Calculated properties

compound & symmetry & case & functional & remark & result \\
\hline
a shorted capacitor of polar (Pca21) Hf0.5Zr0.5O2 (001) between Ta-ended TaN(111) electrodes & - & 8 cation planes thick, ordered alloy, rock-salt TaN strained to fit the film, abrupt single-domain model, polarization counted from cubic fluorite, with 1 O removed for each outermost cation at its top interface, polarized away from the top interface & PBEsol on r2SCAN+rVV10 geometries & the same calculation in HSE06 missed its lab check & electron Schottky barrier height with polarization pointing away from the interface 1.27 eV; electron Schottky barrier height with polarization pointing toward the interface 1.59 eV; p-type Schottky barrier with polarisation pointing away from the interface 2.78 eV; Φ_p (P pointing toward the interface) 2.46 eV \\
Ru(CO)5 adsorbed on Ru(0001) already carrying 5.0 O adatoms per square nanometre & - & surface cell area 1.59 nm² & rev-vdW-DF2 & this method missed its lab check on clean surfaces; a ligand is bound by another atom than usual; an adsorbed state may be short-lived; it may split as it lands & adsorption energy relative to that on the clean surface (positive = destabilized) 0.88 eV \\
non-crystalline Si2N2O with functional groups at areal densities of 1.7 nm⁻² (NH2), 3.4 nm⁻² (OH) and 3.4 nm⁻² (NH) & - & etch step (*NH)2(*O)Si(OH) + HCl(g) → (*NH)2(*O)SiCl + H2O(g) (HCl replacing OH), reacting Si: initial d(Si-O) = 1.62, 1.66 Å, d(Si-N) = 1.70, 1.73 Å, 1.62 Å bond broken, 1.18 nm² supercell & transition-state theory on rev-vdW-DF2//r2SCAN+rVV10 & r2SCAN+rVV10 missed its lab check on barriers; a proton is already shared or passed in the adsorbed state; its edge-sharing tetrahedra may be unusually reactive; one patch of a glass that a learned potential made; one site of one small amorphous model; the surface is metastable, as it has a lower form & log10 of the rate constant in s⁻¹ for reaction from the adsorbed state at 25 °C -14.2; log10 of the rate constant in s⁻¹ for reaction from the adsorbed state at 250 °C -2.5; log10 of the rate constant in s⁻¹ for reaction from the adsorbed state at 600 °C 3.8 \\
reaction of adsorbed Si2H6 with adsorbed I to give adsorbed SiH3SiH2 and adsorbed HI on Mo(110) pre-covered with 5.3 I atoms per nm² & - & surface cell area 1.12 nm² & RPBE//rev-vdW-DF2 & not checked against measurements; an adsorbed state may be short-lived; only a state on top of the layer, and a chemisorbed one may have been missed; it may split as it lands; the layer rearranges into a higher form than its reference, and a lower one may exist; an adsorbate has partly split & energy change of the surface reaction, each species adsorbed on its own 0.67 eV \\
hydroxylated α-Al2O3(0001), with 15.3 bridging OH per nm² & - & O atom (bonded to C and Ta; accepting 2 H bonds from O; one of 5 alike) of intact adsorbed Ta(OEt)5, coverage 0.73 per nm² & HSE06 ΔSCF on r2SCAN+rVV10 geometries & its lab check passed, but had no case like this & O 1s core-level binding energy (CLBE, from the surface's pre-adsorption vacuum level, aligned to one measured peak) 535.67 eV; ΔE_B(O 1s) relative to the substrate line 1.51 eV \\
Ta4N3 & I4/mmm & F_i migration, via kick-out of N by F, at the rate-limiting saddle point for 3D diffusion, F coordinated by 3 Ta and 3 N, host N off-lattice & r²SCAN & - & lower local-mode energy ħω_⊥ of fluorine transverse to the path (frozen host) 53 meV; higher F vibrational frequency ħω normal to the jump path in a rigid host lattice 76 meV \\
monoclinic ZrO2 & P2_1/c & nearest-neighbor F_O–Ga_Zr pair, charge +1, spin 1/2, on the O site with 3 Zr at a mean 2.09 Å, about C1 symmetry, nucleus: Zr with 7 O at 2.04 to 2.33 Å, 2.33 Å from the atom with the most spin & DD-PBE0 on HSE06 geometries & a lower, rearranged state exists & e²qQ/h (⁹¹Zr) -37.8 MHz; Voronoi atomic spin population ρ -0.011 electrons \\
TiSi2 & Cmcm & Ar_i, in a 1 bar argon atmosphere, barring compound formation & r²SCAN & not checked against measurements; the lowest interstitial has a host atom off its site, which may take a high barrier to reach; the small cell strains the interstitial, raising its energy & log10 of the equilibrium concentration of dissolved Ar in atoms per host atom at 100 °C -153.2; log10 of the equilibrium concentration of dissolved Ar in atoms per host atom at 400 °C -88.0; log10 of the equilibrium concentration of dissolved Ar in atoms per host atom at 800 °C -57.8 \\
Rh(hfac)(CO)2* → Rh(CF3C(O)CC(CF3)O)(CO)2* + H* on Rh(111) + 11.4 Al/nm² & - & 1.57 nm² cell, hfac: hexafluoroacetylacetonate & harmonic transition-state theory on r2SCAN+rVV10//rev-vdW-DF2 & the same calculation in rev-vdW-DF2 missed its lab check on clean surfaces' barriers; the layer has a lower arrangement that the search missed; the surface itself rearranges; the layer rearranges into a higher form than its reference, and a lower one may exist; the search may have missed a lower arrangement of the layer; the slab's lower magnetic state isn't used; may be too fast, as any rise to the separated fragments isn't counted & common logarithm of the reaction probability per molecule striking the surface from the gas at 300 °C 0.0 \\
monoclinic HfO2 & P2_1/c & nearest-neighbor Sr_Hf–W_Hf pair, charge -1, spin 1/2, about C1 symmetry, nucleus: O with 1 W at 1.95 Å and 2 Hf at 2.14 to 2.16 Å, 1.95 Å from the atom with the most spin & HSE & - & ¹⁷O principal hyperfine coupling constant (smallest in magnitude) 6.91 MHz; ¹⁷O A-tensor eigenvalue of intermediate magnitude -8.57 MHz; largest-magnitude principal value of the ¹⁷O hyperfine tensor 9.47 MHz; core correction A_1c to the ¹⁷O Fermi-contact hyperfine coupling 1.85 MHz \\
gaseous GeH2(CF3) & - & name: dihydrido(trifluoromethyl)germanium & binary-encounter-Bethe (BEB) theory on G0W0 levels//ωB97X-D3(BJ) & not checked against measurements & total electron impact ionisation cross-section at 70 eV 8.77 Å²; total electron impact ionisation cross-section at 100 eV 8.94 Å²; total electron impact ionisation cross-section at 200 eV 7.65 Å²; total electron impact ionisation cross-section at 500 eV 4.81 Å²; total electron impact ionisation cross-section at 1000 eV 3.01 Å² \\
SiH3N(CH3)2 adsorbed on Ni/Si-terminated NiSi(010) (axes b < a < c) & - & - & r2SCAN+rVV10//rev-vdW-DF2 & the same calculation in rev-vdW-DF2 missed its lab check on binding energies; some starts fell apart, so it may be short-lived & Gibbs adsorption energy within the harmonic approximation at 200 °C and 10 Pa -0.60 eV; Gibbs adsorption energy within the harmonic approximation at 300 °C and 10 Pa -0.30 eV; Gibbs adsorption energy within the harmonic approximation at 400 °C and 10 Pa 0.00 eV \\
layered hexagonal (held flat) BeO with Zn on 8.33% of the cation sites & - & stress-free, one quasi-random Be44Zn4O48 cell & DFT-LDA & not checked against measurements & ΔE relative to wurtzite 311.7 meV per formula unit \\
amorphous silicon oxycarbide with 9% C and no H (modelled as Si42C10O64) & - & reaction Si-C + CH3OH → Si-OCH3 + H-C of one molecule with one Si-C bond, at one 1.95 Å bond picked as typical, with the attacked Si bonded to 2 O and 2 C, and the leaving C to 4 Si at angles of 96°, 103° and 127° to the bond & PBE0-D3(BJ) on r2SCAN+rVV10 geometries & barely checked against measurements; the glass is a bond-switching model; probably about 0.2 eV too low, to judge by coupled cluster on molecules & E_TS (vs. free gas + empty glass) 1.82 eV; activation energy relative to the molecule's lowest-energy state next to the bond 2.41 eV \\
AuAl2 & Fm-3m & Ir migration by the vacancy mechanism, on Al's site, paired with a vacancy of Al & RPBE on r2SCAN geometries & the same calculation in r2SCAN missed its lab check & diffusion activation energy at constant vacancy concentration 0.52 eV \\
gas-phase reaction Ru(CH2CHCH2)2(COD) + BH3 → RuH(CH2CHCH2)(COD) + BH2CH2CHCH2 & - & cod: 1,5-cyclooctadiene & ωB97X-D3(BJ) & - & S(products) − S(reactants) at 298 K and 1 bar 78.1 J/(mol K); zero-point energy correction to the reaction enthalpy -3.7 kJ/mol \\
amorphous Ga-Zn-O with Ga:Zn = 1:2 & - & O atom (bonded to 2 Ga and 1 Zn; 2.74 Å from the defect) at an O vacancy (charge +2; the missing O was bonded to 1 Ga and 2 Zn; nearest metals Zn at 1.7 Å, Ga at 2.6 Å, Zn at 3.1 Å, Zn at 3.2 Å and Ga at 3.3 Å) & r²SCAN & such values missed their lab check; a learned potential made the glass & oxygen-17 quadrupolar coupling C_Q 3.21 MHz; asymmetry parameter of the nuclear quadrupole interaction 0.84 \\
α-cristobalite SiO2(101) with 4.9 single silanols per nm² & - & band of the O-H stretch of hydrogen-bonded OH bonded to Si (the lower in wavenumber of 2 such; one mode per cell) at the reacting site before the step Ta-O-H* + HfCl4 → Ta-O-HfCl3* + HCl (earlier: TaCl5 binds at O-H and loses Cl as HCl, then H2O replaces the grafted group's Cl with OH, releasing HCl (four times)), 1.6 nm² cell & GGA-PBEsol & not checked against measurements & infrared band strength per cell for out-of-plane polarisation 340 km/mol \\
orthorhombic IrSi (iridium monosilicide) & Pnma, #62 & bismuth replacing iridium, Δμ$_{i}$ ≤ 0 and vacancy E$_{f}$ ≥ 0 as the only bounds on the rich limits, no limits from other compounds & PBEsol on r2SCAN geometries & not checked against measurements & defect formation energy of dissolved Bi, Ir-rich chemical potentials, bulk Bi reference 4.22 eV; defect formation energy of dissolved Bi, Si-rich chemical potentials, bulk Bi reference 2.76 eV \\
dissociation of adsorbed PtF3 into adsorbed PtF2 and F on Pt(111) & - & - & rev-vdW-DF2 & this method puts whole depositions too far uphill & energy change of the surface reaction, each species adsorbed on its own 0.32 eV \\
the aqueous cleavage of the Si-Si bond of Si(OH)F-Si on an edge of a ten-atom cage cut from silicon and capped with H, as on a (100) face (a cluster model of silicon) by HF2⁻ with NH4⁺ & - & 3 further explicit waters, etchant at 1 mol/L, its parts already together, associative path & ωB97M-V/SMD//B3LYP-D4 & this method missed its lab check & ΔG_RC relative to isolated reactants (T = 25 °C) 17.2 kJ/mol; free energy of activation from the separated reactants to the first transition state at 25 °C (Si–F bond formation with 2 hydrogen transfers) 33.6 kJ/mol; ΔG(INT1, adduct) at 25 °C relative to separated reactants 10.8 kJ/mol; Gibbs free energy ΔG at 25 °C of the second transition state, in which the Si–Si bond breaks, referenced to infinitely separated reactants 42.0 kJ/mol; G_rel of intermediate 2 after bond scission and attachment of a new group to the center (25 °C, reference: separated reactants) 33.8 kJ/mol; ΔG of the product complex vs. separated reactants (25 °C) -115.4 kJ/mol \\
InAlP2 (P-4m2) with 6.25% of the P sites occupied by O (1.4×10²¹ cm⁻³) & - & atomically ordered alloy, neutral dopants on a regular lattice, r2SCAN cell of the dopant-free crystal, SOC off & LAK on r2SCAN geometries & not checked against measurements; other states lie between the host-like edges & calculated dopant-induced band-gap change ΔE_g between host-derived band edges 0.242 eV \\
Nb4N3 & I4/mmm & vanadium interstitial defect & r²SCAN & - & V Bader charge 0.51 e; μ(V) 0 μ_B; trace of the relaxation volume tensor 13.9 Å³; closest V-N contact 2.17 Å; closest V-Nb contact 2.25 Å \\
bare cubic zinc-blende ZnS(110) & - & etch step (*F)(*S)(*SH)ZnF → the surface without it + ZnF2(g) (ZnF2 leaving; once the site has reacted with 2 HF), 1.22 nm² surface cell & RPBE//r2SCAN+rVV10 & not checked against measurements; no saddle was found & activation barrier 0.48 eV \\